HfTiW2Si2 (space group Amm2)
functional: DFT-HSE06
calculated band gap: 0.00 eV

tetragonal Mn5Fe2Pt3 (space group P4/mmm)
functional: WC
magnetic moment: 1.87 μB/atom

rhombohedral Sc6WO12 (space group R-3), 3 GPa
functional: AK13
remark: doubtful
electron effective mass: 5.92 m_e

Co5Te8 (space group C2/m)
functional: PET-OMat-S (machine-learned potential)
shear modulus (Hill average): 31.35 GPa
Young's modulus (Hill average): 79.75 GPa
Poisson's ratio (Hill average): 0.272
longitudinal speed of sound in a polycrystal: 3.551 km/s
transverse speed of sound in a polycrystal: 1.987 km/s
elastic Debye temperature: 238.1 K